First-principles data

Calculations on TS3 for Zr–O bond cleavage in Zr(OH)$_{3}$-OZr(OH)$_{3}$ (ZrO$_{2}$ cluster model) by aqueous HF$_{2}$⁻ (2 further explicit waters, etchant at 1 mol/L, a path on which the metal first binds the new group; at this point: H transfer) with B3LYP-D4/C-PCM yield a Zr–O distance to the leaving group of 2.142 Å and an unsigned wavenumber of the imaginary mode of 1326 cm^-1. With B3LYP-D4/C-PCM, we obtain for the third intermediate in the aqueous cleavage of the Zr-O bond of Zr(OH)3-OZr(OH)3 (a cluster model of ZrO2) by H3PO4 (2 further explicit waters, etchant at 1 mol/L, a path on which the metal first binds the new group; at this point: with the bond whole and a new group other than water on the metal) a Zr–O distance to the leaving group of 2.171 Å.